- Sn₄S₇Se [No. 6]: PET-OMAD-S+D3(BJ) (machine-learned potential) bulk modulus 44 GPa
- SnP [I4mm]: PET-MAD-S 1.6 (machine-learned potential) bulk modulus 65 GPa
- fcc iron: AM05 (remark: not the ground state; doubtful) bulk modulus 327 GPa; vs experiment: bulk modulus = 127 GPa (fcc, zero-pressure value from linear pressure fit, synchrotron X-ray diffraction)
- Ta4WVC6 [P3m1]: PET-OMAD-S (machine-learned potential) bulk modulus 311 GPa
- CdZnS₂ [No. 156]: GGA-PBEsol bulk modulus 67 GPa
- Cs₃Sr [No. 221], same cell size and shape as Rb₃Sr: r²SCAN bulk modulus 5 GPa
- SnAs (tin arsenide) [No. 225], same cell size and shape as SnP: r²SCAN bulk modulus 115 GPa
- Sr₂Sc₂CAs₂ [No. 187]: SevenNet-l3i5 (machine-learned potential) bulk modulus 62 GPa
- ZnSnO₃ (zinc metastannate) [No. 160]: SevenNet-l3i5+D3(BJ) (machine-learned potential) bulk modulus 152 GPa
- InAl₃O₆ [No. 146]: MACE-MPA-0 (machine-learned potential) bulk modulus 202 GPa
- wurtzite gallium(III) arsenide [No. 186]: Tersoff (force field) bulk modulus 74 GPa; vs experiment: GaAs (phase not stated): bulk modulus = 76.9 GPa (77 K)
- ErTaC₂ [No. 166]: SevenNet-0 (machine-learned potential) bulk modulus 194 GPa